At the PBEsol level, La2NiBi (space group Pnma) shows a net spin moment of 0.00 μB/atom.
At the r²SCAN level, Mn5Ge2 (space group Ibam) shows a net spin moment of 0.34 μB/atom. Measurements on Mn5Ge2 (κ, low-temperature phase) find a saturation moment per atom of 0.14 μB (100 K, N-type ferrimagnet, compensation point 395 K).